Simulation summary

Within PBEsol, Bi2O2Se [I4/mmm] (+3% uniaxial strain along [001]) is found to have a strain energy per atom of 5.001 meV atom⁻¹ and a tension-positive uniaxial stress of 3.080 GPa.
Within Stillinger-Weber (force field), Cd₂Zn₂S₃Se [P3m1] (+1.5% uniaxial strain along [0001], other dimensions held) is found to have a strain energy per atom of 2.132 meV atom⁻¹ and a tension-positive uniaxial stress of 1.962 GPa.
Zr₃TaAl₂C₂ [P3m1] (-1.5% uniaxial strain along [0001]) was studied in CHGNet 0.3.0 (machine-learned potential), where its strain energy per atom equals 1.214 meV atom⁻¹ and its tension-positive uniaxial stress equals -1.597 GPa.
BaSrHf₂O₆ [P4/mmm] (+2% uniaxial strain along [110], other dimensions held) was studied in RPBE, where its strain energy per atom equals 4.446 meV atom⁻¹ and its tension-positive uniaxial stress equals 5.163 GPa.